First-principles data

According to HSE06 (relaxed in HSE06), an interstitial N2 molecule in a-GaZnO with Ga:Zn = 1:5 (remark: a learned potential made the glass; not checked against measurements; a lower hop is often missed; one hop doesn't show how mobile it is) has a standard deviation of the lowest single-hop N2 migration barrier over void-adjacent sites in charge state 0 of 0.54 eV. According to DFT-HSE06, molecular N2 trapped interstitially in an amorphous In/Ga/Zn oxide, In:Ga:Zn = 4:2:3 (remark: a learned potential made the glass; not checked against measurements; a lower hop is often missed; one hop doesn't show how mobile it is) has a standard deviation of the lowest single-hop N2 migration barrier over void-adjacent sites in charge state 0 of 0.67 eV. At the DFT-r2SCAN level, an interstitial O2 molecule in a-InGaO with In:Ga = 1:1 (remark: a learned potential made the glass; not checked against measurements; only 4 of 8 sites gave a value; it may sooner change its charge at most sites; a lower hop is often missed; one hop doesn't show how mobile it is; the sites that gave a value needn't be typical) shows a standard deviation of the lowest single-hop O2 migration barrier over void-adjacent sites in charge state 0 of 0.60 eV.